We ran r²SCAN+rVV10 on the reaction OH* + OctSH → C8H17S* + H2O (OctSH = 1-octanethiol) on methylated amorphous SiO2 (a model of SiOCH), with 2.8 Si-CH3 and 1.4 OH per nm² (2.90 nm² cell) (remark: one patch of a glass that a learned potential made; the slab may have a lower form) and found that its H–O separation at the saddle point for the bond that forms is 1.13 Å, its Si–S separation at the saddle point for the bond that forms is 2.40 Å, its S–H separation at the saddle point for the bond that breaks is 1.75 Å, its Si–O separation at the saddle point for the bond that breaks is 1.80 Å, its lower bound on the saddle-point imaginary frequency is 642 cm-1 and its zero-point energy correction to the transition-state energy relative to the separated reactants is 0.01 eV.